Calculated properties

According to HSE, self-trapped holes (a peroxide at charge +2) in amorphous InGaZnO4 (cooled at 270 K/ps) (on atoms within a few Å of an O site at the top of the valence band, originally bonded to Zn at 1.95 Å, In at 2.10 Å, Ga at 2.12 Å, Ga at 2.13 Å) (remark: a learned potential made the glass; not checked against measurements, and a related check on crystals missed; one site in one model; includes a lasting rearrangement of the glass) has a charge-state transition level (+2/0) under the CBM of 1.68 eV and a charge-state transition level (+2/0) referenced to the VBM of 0.78 eV.